Calculated properties

| crystal | symmetry | case | theory | remark | result |
|---|---|---|---|---|---|
| a Si dangling bond (backed by one Ge, one O and one Si) near the interface of HfO2/SiO2 on Si0.75Ge0.25(001) strained to Si | - | 0.6 Å into the Si0.75Ge0.25 from interface 1, the upper (001) face of Si0.75Ge0.25 against SiO2, total charge 0, reaction: Si• + H2O → Si-OH + H | r2SCAN+rVV10 | one path at one site in one model; the released atom ends up bonded, not free; an end point may not be fully relaxed; the products have a lower arrangement; not checked against measurements | reverse barrier 0.60 eV |
| amorphous In-Ga-O with In:Ga = 2:1 | - | O atom (bonded to 3 In and 1 Ga; 3.59 Å from the defect) at an O vacancy with one H 4.4 Å away (charge +1; as H on metal; the missing O was bonded to 1 In and 2 Ga; the metals nearest to the vacant site are Ga at 2.1 Å, Ga at 2.5 Å, In at 2.7 Å, In at 3.1 Å and Ga at 3.2 Å) | r2SCAN meta-GGA | such values missed their lab check; a learned potential made the glass | quadrupole coupling C_Q of ¹⁷O -1.97 MHz; field-gradient asymmetry η 0.61 |
| monoclinic gallium sesquioxide | - | defect pair of substitutional Zn on the Ga site and substitutional Al on the Ga site (Zn_Ga–Al_Ga), charge 0, spin 1/2, on the Ga site with 4 O at a mean 1.84 Å and the Ga site with 6 O at a mean 2.00 Å, about C1 symmetry, nucleus: O with 1 Ga at 1.91 Å, 1 Al at 1.96 Å and 1 Zn at 2.03 Å, with the most spin | HSE06 hybrid DFT | - | net p spin on the atom (in its PAW sphere) 0.607 electrons |
| B/Ni(111) (single adatom) | - | - | RPBE | not checked against measurements | adsorption energy from the free atom (negative if bound) -5.345 eV |
| HfZrO4 | P-1 | Li on Hf's site, an ordered alloy, with the pure elements as reservoirs | HSE06 hybrid DFT | a hybrid suits this metal reservoir poorly; not checked against measurements | formation energy with Fermi level in mid gap 7.53 eV; most stable charge with Fermi level in mid gap -3 e; formation energy with Fermi level at valence band top (charge +1) 9.14 eV; formation energy with Fermi level at valence band top (charge 0) 10.69 eV; formation energy with Fermi level at valence band top (charge -1) 12.28 eV; formation energy with Fermi level at valence band top (charge -3) 15.71 eV |
| α-cristobalite SiO2(101) with 4.9 Q³ silanols/nm² | - | Ir atom (in a molecule with no bond to the surface; bonded to 9 C) of intact adsorbed (1,5-cyclooctadiene)(ethylcyclopentadienyl)iridium, coverage = 0.61/nm2 | r2SCAN ΔSCF on r2SCAN+rVV10 geometries | its lab check passed, but had no case like this; its calibration, in a metal, may not carry over; less sure for a transition metal in a compound | core-level Ir 4f7/2 binding energy (from the vacuum level of the adsorbate-free surface, calibrated to one measured line) 66.78 eV |
| the gas-phase silylation NiCl2 + Si2Cl6 → Ni(SiCl3)Cl + SiCl4 | - | - | ωB97X-D3(BJ) | an atom bridges the metal and another atom in the product | reaction entropy at 298 K and 1 bar 1.9 J/(mol K); zero-point contribution to the reaction enthalpy 1.5 kJ/mol |
| reaction Hf(cyclo[C(CH2)CHCHCHCH])(MeCp)* → Hf(MeCp)* + cyclo[C(CH2)CHCHCHCH]* on Hf/N-terminated HfN(100) | - | - | harmonic transition-state theory on rev-vdW-DF2 | this method missed its lab check on barriers; an adsorbate's ring lies on the surface, and has nearly left its metal; the barrier may be far too high, as the path may not begin at the reactant's lowest pose; DFT didn't follow the whole path | log10 of the forward rate constant in s⁻¹ (200 °C) -3.2; log10 of the forward rate constant in s⁻¹ (300 °C) -0.4; log10 of the forward rate constant in s⁻¹ (400 °C) 1.6 |